At the Stillinger-Weber (force field) level, zinc-blende CdS in F-43m (+3% uniaxial strain along [001], other dimensions held) shows a strain energy per atom of 7.302 meV atom⁻¹ and a σ (uniaxial, tension positive) of 3.091 GPa.
According to DFT (PBE), MgCdZn2O4 in Pm (+1.2% uniaxial strain along [010]) has a strain energy per atom of 0.556 meV atom⁻¹ and a σ (uniaxial, tension positive) of 1.200 GPa.
At the rev-vdW-DF2 level, monoclinic Al$_3$B$_5$N$_8$ in C2 (+3% biaxial strain parallel to (100), zero out-of-plane strain) (remark: doubtful) shows a strain energy per atom of 34.36 meV atom⁻¹.
According to DFT-LDA, tetragonal FeMnSe$_2$ in P-4m2 ((001) plane strained biaxially by -1.2%) (remark: doubtful) has a strain energy per atom of 3.146 meV atom⁻¹ and a direction-averaged in-plane stress σ$_{ip}$ (positive for tension) of -2.389 GPa.
At the SevenNet-0 (machine-learned potential) level, tetragonal RuLaKO$_4$ in I4mm ((001) plane strained biaxially by +1.5%) shows a strain energy per atom of 2.761 meV atom⁻¹ and a direction-averaged in-plane stress σ$_{ip}$ (positive for tension) of 1.982 GPa.
At the MACE-MPA-0 (machine-learned potential) level, orthorhombic AlInSc$_2$N$_4$ in Cmmm ([100] axis strained uniaxially by -1%) shows a strain energy per atom of 1.272 meV atom⁻¹ and a σ (uniaxial, tension positive) of -3.678 GPa.
According to DFT (PBEsol), a freestanding sheet of MoS$_2$ (both in-plane lattice constants changed by +2%) has a strain energy per atom of 11.21 meV atom⁻¹ and a mean in-plane 2D stress (positive = tensile) of 3.212 N/m.
According to SevenNet-0 (machine-learned potential), monoclinic Ir$_2$LiNaO$_4$ in P2/m (+2.4% biaxial strain parallel to (010), zero out-of-plane strain) has a strain energy per atom of 7.404 meV atom⁻¹ and a direction-averaged in-plane stress σ$_{ip}$ (positive for tension) of 4.305 GPa.
At the PET-OMat-S (machine-learned potential) level, a freestanding sheet of GaHgSSe (both in-plane lattice constants changed by -1%) shows a strain energy per atom of 1.223 meV atom⁻¹ and a mean in-plane 2D stress (positive = tensile) of -0.723 N/m.
At the DFT (PBEsol) level, low quartz (SiO$_2$) ((11-20) plane strained biaxially by -0.75%) shows a strain energy per atom of 0.543 meV atom⁻¹ and a direction-averaged in-plane stress σ$_{ip}$ (positive for tension) of -0.720 GPa.
At the PET-OMAD-S+D3(BJ) (machine-learned potential) level, a freestanding sheet of InS (ε$_{yy}$ = +1.6%, other strain components zero, y in-plane and ⊥ shortest lattice vector) shows a strain energy per atom of 1.457 meV atom⁻¹ and a uniaxial membrane stress (negative in compression) of 0.911 N/m.
According to SevenNet-l3i5 (machine-learned potential), tetragonal NbO$_2$ in I4$_1$/amd ((001) plane strained biaxially by -1%) has a strain energy per atom of 4.234 meV atom⁻¹ and a direction-averaged in-plane stress σ$_{ip}$ (positive for tension) of -5.616 GPa.
At the SevenNet-0 (machine-learned potential) level, osbornite (TiN) ([111] axis strained uniaxially by -3.6%) shows a strain energy per atom of 10.11 meV atom⁻¹ and a σ (uniaxial, tension positive) of -9.346 GPa.
At the DFT (PBEsol) level, monoclinic Ni$_7$CoSiGe$_7$ in Cm ((100) plane strained biaxially by +0.75%) shows a strain energy per atom of 0.702 meV atom⁻¹ and a direction-averaged in-plane stress σ$_{ip}$ (positive for tension) of 1.301 GPa.
At the PW91 level, 2H-SiGe ([1-100] axis strained by -2.25%, remaining dimensions unchanged) shows a strain energy per atom of 5.711 meV atom⁻¹ and a σ (uniaxial, tension positive) of -3.720 GPa.
At the rev-vdW-DF2 level, hexagonal PF$_5$ in P6$_3$/mmc (shear strain of +4.5% between the [1-100] and [0001] directions) shows a strain energy per atom of 0.227 meV atom⁻¹ and a tangential stress of 0.119 GPa.
According to PET-MAD-S 1.6 (machine-learned potential), trigonal VZrHfN$_3$ in P3m1 (shear strain of +4.5% between the [11-20] and [0001] directions) has a strain energy per atom of 12.18 meV atom⁻¹ and a tangential stress of 8.023 GPa.
At the GFN1-xTB (tight binding) level, orthorhombic Ni$_4$CoSi$_{10}$ in Immm ((001) plane strained biaxially by -1.2%) shows a strain energy per atom of 1.623 meV atom⁻¹ and a direction-averaged in-plane stress σ$_{ip}$ (positive for tension) of -1.429 GPa.
According to PET-OMAD-S (machine-learned potential), 8H-SiC ([1-100] axis strained uniaxially by -0.5%) has a strain energy per atom of 0.330 meV atom⁻¹ and a σ (uniaxial, tension positive) of -2.116 GPa.
According to MEAM (force field), hexagonal Co$_5$Pd in P-6m2 ((11-20) plane strained biaxially by -2.4%) has a strain energy per atom of 15.59 meV atom⁻¹ and a direction-averaged in-plane stress σ$_{ip}$ (positive for tension) of -8.834 GPa.
At the r2SCAN+D3(BJ) level, trigonal Mg$_2$SSe in P3m1 ([0001] axis strained by +2%, remaining dimensions unchanged) shows a strain energy per atom of 2.336 meV atom⁻¹ and a σ (uniaxial, tension positive) of 1.657 GPa.
According to SevenNet-0+D3(BJ) (machine-learned potential), rhombohedral Zn$_2$HgO$_3$ in R3 ((0001) plane strained biaxially by +2.4%) has a strain energy per atom of 6.861 meV atom⁻¹ and a direction-averaged in-plane stress σ$_{ip}$ (positive for tension) of 3.238 GPa.
According to DFT (PBE), monoclinic Al$_2$GaScN$_4$ in Pm (shear strain of +3.6% between the [001] and [010] directions) has a strain energy per atom of 3.498 meV atom⁻¹ and a tangential stress of 2.621 GPa.
At the DFT (PBE) level, Mn4O3S3 in R32 (+3% biaxial strain in the (0001) plane, other dimensions held) (remark: doubtful) shows a strain energy per atom of 13.55 meV atom⁻¹.
At the DFT (PBE) level, wurtzite InP in P6$_3$mc ([0001] axis strained uniaxially by +4.5%) shows a strain energy per atom of 16.68 meV atom⁻¹ and a σ (uniaxial, tension positive) of 4.565 GPa.
According to MACE-MPA-0 (machine-learned potential), a freestanding sheet of Mo$_3$S$_4$Te$_2$ (uniaxial strain of -0.8% parallel to the shortest primitive vector) has a strain energy per atom of 0.684 meV atom⁻¹ and a uniaxial membrane stress (negative in compression) of -0.883 N/m.
At the SevenNet-0 (machine-learned potential) level, tetragonal ZrGeO$_4$ in I-4m2 ((110) plane strained biaxially by -1.5%) shows a strain energy per atom of 3.670 meV atom⁻¹ and a direction-averaged in-plane stress σ$_{ip}$ (positive for tension) of -3.024 GPa.
According to bond-order (force field), zinc-blende CdTe in F-43m (+3% biaxial strain in the (111) plane) has a strain energy per atom of 12.88 meV atom⁻¹ and a direction-averaged in-plane stress σ$_{ip}$ (positive for tension) of 1.973 GPa.
According to MACE-MPA-0 (machine-learned potential), rhombohedral NbTaLi$_2$O$_6$ in R-3 ([11-20] axis strained uniaxially by +0.5%) has a strain energy per atom of 0.187 meV atom⁻¹ and a σ (uniaxial, tension positive) of 1.095 GPa.
At the DFT (PBEsol) level, cubic Fe$_4$HfSc in F-43m ((110) plane strained biaxially by -1.5%) (remark: doubtful) shows a strain energy per atom of 6.177 meV atom⁻¹.
At the DFT (PBEsol) level, monoclinic TaLa$_2$SbO$_8$ in Cm ((010) plane strained biaxially by +1%) shows a strain energy per atom of 1.855 meV atom⁻¹ and a direction-averaged in-plane stress σ$_{ip}$ (positive for tension) of 2.152 GPa.
At the SevenNet-0 (machine-learned potential) level, rhombohedral Hf$_8$C$_5$ in R-3m ((0001) plane strained biaxially by +1%) shows a strain energy per atom of 2.870 meV atom⁻¹ and a direction-averaged in-plane stress σ$_{ip}$ (positive for tension) of 2.974 GPa.